First-principles data

When the gas-phase reaction InH2(tBu) → InH2 + tBu is calculated with r²SCAN-D4//PBE0-D3(BJ) (remark: not checked against measurements), the bond dissociation enthalpy at 298 K is 185.1 kJ mol⁻¹. When the gas-phase reaction WF5(NCO) → WF5 + NCO is calculated with ωB97M-V//PBE0-D3(BJ) (remark: not checked against measurements), the bond dissociation enthalpy at 298 K is 341.2 kJ mol⁻¹, the reaction free energy at 298 K and 1 bar is 283 kJ mol⁻¹, the reaction free energy at 500 K and 1 bar is 243 kJ mol⁻¹ and the reaction free energy at 700 K and 1 bar is 204 kJ mol⁻¹. When the gas-phase reaction Al(SiMe3)3 → Al(SiMe3)2 + SiMe3 is calculated with ωB97M-V//PBE0-D3(BJ) (remark: not checked against measurements), the bond dissociation enthalpy at 298 K is 282.0 kJ mol⁻¹, the reaction free energy at 298 K and 1 bar is 230 kJ mol⁻¹, the reaction free energy at 500 K and 1 bar is 193 kJ mol⁻¹ and the reaction free energy at 700 K and 1 bar is 155 kJ mol⁻¹. When the gas-phase reaction Zn(acac)2(C2H4) → Zn(acac)2 + C2H4 (acac: acetylacetonato) is calculated with CCSD(T)//PBE0-D3(BJ) (remark: not checked against measurements; a ligand is only loosely held), the bond dissociation enthalpy at 298 K is 13.5 kJ mol⁻¹. We ran CCSD(T)//PBE0-D3(BJ) on the gas-phase reaction WCl4(NMe2)2 → WCl4(NMe2) + NMe2 (remark: not checked against measurements) and found that its bond dissociation enthalpy at 298 K is 233.2 kJ mol⁻¹. We ran r²SCAN-D4//PBE0-D3(BJ) on the gas-phase reaction Te(iPr)Cl → TeCl + iPr (remark: spin-orbit coupling is treated only roughly) and found that its bond dissociation enthalpy at 298 K is 184.0 kJ mol⁻¹. When the gas-phase reaction SiH3(OEt) → SiH2(OEt) + H is calculated with ωB97M-V//PBE0-D3(BJ), the bond dissociation enthalpy at 298 K is 389.0 kJ mol⁻¹, the reaction free energy at 298 K and 1 bar is 352 kJ mol⁻¹, the reaction free energy at 500 K and 1 bar is 327 kJ mol⁻¹ and the reaction free energy at 700 K and 1 bar is 300 kJ mol⁻¹. When the gas-phase reaction Hf(OH)2 → Hf(OH) + OH is calculated with PBE0-D3(BJ) (remark: not checked against measurements; spin-orbit coupling is treated only roughly), the bond dissociation enthalpy at 298 K is 541.9 kJ mol⁻¹ and the ΔS_rxn at 298 K and 1 bar is 145 J/(mol K). When the gas-phase reaction TaCl4(OSiH3) → TaCl4 + OSiH3 is calculated with CCSD(T)//PBE0-D3(BJ) (remark: not checked against measurements), the bond dissociation enthalpy at 298 K is 460.8 kJ mol⁻¹. When the gas-phase reaction Fe(C6H6)(chd) → Fe(C6H6) + chd (chd: 1,3-cyclohexadiene) is calculated with PBE0-D3(BJ) (remark: not checked against measurements; the functionals disagree widely), the bond dissociation enthalpy at 298 K is 208.8 kJ mol⁻¹ and the ΔS_rxn at 298 K and 1 bar is 196 J/(mol K). When the gas-phase reaction AlCl2(NH2) → AlCl(NH2) + Cl is calculated with PBE0-D3(BJ) (remark: not checked against measurements), the bond dissociation enthalpy at 298 K is 482.8 kJ mol⁻¹ and the ΔS_rxn at 298 K and 1 bar is 139 J/(mol K). When the gas-phase reaction BMe2Et → BMe2 + Et is calculated with ωB97M-V//PBE0-D3(BJ) (remark: not checked against measurements), the bond dissociation enthalpy at 298 K is 423.4 kJ mol⁻¹, the reaction free energy at 298 K and 1 bar is 366 kJ mol⁻¹, the reaction free energy at 500 K and 1 bar is 326 kJ mol⁻¹ and the reaction free energy at 700 K and 1 bar is 287 kJ mol⁻¹.